Calculated properties

amorphous InGaZnO4 (a-InGaZnO4), In atom (bonded to 6 O at 2.11 to 2.29 Å), defect-free, quenched sample 8 / r²SCAN with semicore states (remark: such values missed their lab check, which had only other elements; a learned potential made the glass) / quadrupole coupling C_Q of ¹¹⁵In -209 MHz